Crystal; Case; Functional; Remark; ¹⁷O quadrupole coupling constant (C_Q) [MHz]
amorphous InGaZnO4; "O atom (bonded to 1 In and 3 Ga; to 1 In and 2 Ga without the defect; 3.19 Å from the defect) at interstitial H (charge +1; as a hydroxyl; nearest metals Zn at 2.2 Å, Zn at 2.4 Å, In at 2.5 Å, Ga at 2.7 Å and Ga at 2.8 Å)"; LAK on r2SCAN geometries; "such values missed their lab check; a learned potential made the glass; the sign means little, as η is near 1"; 2.67